With hybrid DFT (HSE06), we obtain for a N atom occupying an O lattice site (N_O) in corundum-type Ga2O3 (remark: this charge state isn't settled) a shortest N–O bond length, q = +5 of 1.25 Å, an off-center displacement of N (charge state +5) of 1.61 Å, a shortest N–Ga bond length, q = 0 of 1.94 Å, an off-center displacement of N (charge state 0) of 0.05 Å, a shortest N–Ga bond length, q = -1 of 1.89 Å and an off-center displacement of N (charge state -1) of 0.05 Å.